Computed values

We ran r²SCAN+rVV10 on Cu3VO4 (copper(I) vanadate) (space group I-42m, #121) and found that its volume is 11.3 Å³/atom. When NaSnN (space group P63mc) is calculated with r²SCAN+rVV10, the hole mass in the heaviest direction is 2.60 mₑ, the holes' distance to the next band at their edge is 0.46 eV, the electrons' least distance to the next band, among the states near their edge is 1.33 eV and the holes' least distance to the next band, among the states near their edge is 0.28 eV. When TaSeS (space group P3m1, #156) is calculated with optB86b-vdW, the volume is 20.4 Å³/atom. When Na4In2H (space group Pmmn, #59) is calculated with r²SCAN+rVV10, the energy of formation is -0.11 eV/atom. We ran r²SCAN on LiScAs2O7 (space group C2, #5) and found that its net moment is 0.00 μB/atom. We ran phonons alone in r²SCAN, at 300 K on CaMgPd (space group P-62m, #189) and found that its mean free path of electrons at 300 K in r2SCAN is 20.7 nm. We ran HSE06 on AgPbF3 (space group R3c, #161) and found that its theoretical least direct gap is 4.57 eV. We ran derived from perturbation theory for the dielectric response (r²SCAN) on SnS2 (tin disulfide) (space group R-3m, #166) and found that its largest principal refractive index is 2.73 and its mean Born charge of Sn is 3.85 e.